Computed values

Formula, Case, Theory, Remark, Intensity-weighted ⟨ν̃_harm⟩ [1/cm]
"Si(100)-(2×1), with one H on each dimer atom", "band of the symmetric C-H stretch of CH3 bonded to N (3 modes per cell) at the reacting site after the step Si-H* + Hf(NEtMe)4 → Si-Hf(NEtMe)3* + HNEtMe, 1.2 nm² cell", PBEsol, the product may have lower forms, 2869